transition-state theory on r²SCAN+rVV10 (no better than guessing on published processes) run on clean W(110) vs. a-Si3N4 bearing 4.3 NH2/nm² and 4.3 NH/nm², initial uptake of dicarbonyl(methylcyclopentadienyl)(nitrosyl)molybdenum with no inhibitor, precursor pressure of 10 Pa (remark: this method missed its lab check on sticking probabilities; first steps on ideal surfaces, not a film's selectivity; one patch of a glass that a learned potential made; the slab has a lower form; this approach missed its lab check on selectivity; uptake on W(110) may be too high) finished: log10 of the uptake selectivity for W(110) over Si3N4 (ratio of rates) at 150 °C = 11.4, log10 of the uptake selectivity for W(110) over Si3N4 (ratio of rates) at 250 °C = 10.3, log10 of the uptake selectivity for W(110) over Si3N4 (ratio of rates) at 350 °C = 9.5